zinc-blende GaP (F-43m), Ti on Ga's site, charge -1, spin 1, about Td symmetry, nucleus: Ga with 4 P at 2.33 to 2.37 Å, 3.87 Å from the atom with the most spin, mean of 12 alike by HSE06 (remark: the isotropic part lacks core polarization) -> A_iso(⁶⁹Ga) 59.9 MHz, dipolar hyperfine coupling T(⁶⁹Ga) (A∥ = A_iso + 2T) 1.43 MHz
wurtzite GaN (P63mc), F on N's site next to F on N's site, charge +1, spin 1/2, about C1 symmetry, nucleus: Ga with 1 F at 1.88 Å, 2 N at 1.92 to 1.93 Å and 1 Ga at 2.51 Å, 3.19 Å from the atom with the most spin by r2SCAN on HSE06 geometries (remark: this charge is never the stable one; the isotropic part lacks core polarization; in a test radical the isotropic part was over 25% off the all-electron value) -> A_iso(⁶⁹Ga) 1111 MHz, dipolar hyperfine coupling T(⁶⁹Ga) (A∥ = A_iso + 2T) 47.0 MHz
zinc-blende GaAs (F-43m), interstitial W, charge +2, spin 1, about C3v symmetry, nucleus: Ga with 4 As at 2.44 to 2.50 Å, 4.69 Å from the atom with the most spin, mean of 3 alike by r2SCAN on HSE06 geometries (remark: the isotropic part lacks core polarization; in a test radical the isotropic part was over 25% off the all-electron value) -> A_iso(⁶⁹Ga) -7.74 MHz, dipolar hyperfine coupling T(⁶⁹Ga) (A∥ = A_iso + 2T) -0.47 MHz
β-Ga2O3 (C2/m), Pb on Ga's site, charge 0, spin 1/2, on the Ga site with 6 O at a mean 2.00 Å, about Cs symmetry, nucleus: Ga with 6 O at 1.92 to 2.08 Å, 6.13 Å from the atom with the most spin, mean of 2 alike by PBEsol on HSE06 geometries (remark: this charge is never the stable one; the isotropic part lacks core polarization) -> A_iso(⁶⁹Ga) 23.4 MHz, dipolar hyperfine coupling T(⁶⁹Ga) (A∥ = A_iso + 2T) 0.20 MHz
B1 magnesia, gallium–titanium complex (Ga_Mg–Ti_Mg), charge -1, spin 1, about C2v symmetry, nucleus: Ga with 6 O at 2.18 to 2.43 Å, part of the defect, 2.74 Å from the atom with the most spin by DD-PBE0 on HSE06 geometries (remark: the isotropic part lacks core polarization) -> A_iso(⁶⁹Ga) -346 MHz, dipolar hyperfine coupling T(⁶⁹Ga) (A∥ = A_iso + 2T) 2.68 MHz
rutile GeO2 (P42/mnm), Al on Ge's site next to Ga on Ge's site, charge -1, spin 1/2, about Cs symmetry, nucleus: Ga with 6 O at 1.89 to 2.05 Å, part of the defect, 2.05 Å from the atom with the most spin by HSE06 (remark: the isotropic part lacks core polarization) -> A_iso(⁶⁹Ga) -37.9 MHz, dipolar hyperfine coupling T(⁶⁹Ga) (A∥ = A_iso + 2T) -0.62 MHz
rutile titania (P4₂/mnm, tetragonal), aluminum–gallium complex (Al_Ti–Ga_Ti), charge -1, spin 1/2, about C1 symmetry, nucleus: Ga with 6 O at 1.94 to 2.06 Å, part of the defect, 2.06 Å from the atom with the most spin by HSE06 (remark: this charge is never the stable one; the isotropic part lacks core polarization) -> A_iso(⁶⁹Ga) -51.3 MHz, dipolar hyperfine coupling T(⁶⁹Ga) (A∥ = A_iso + 2T) -0.86 MHz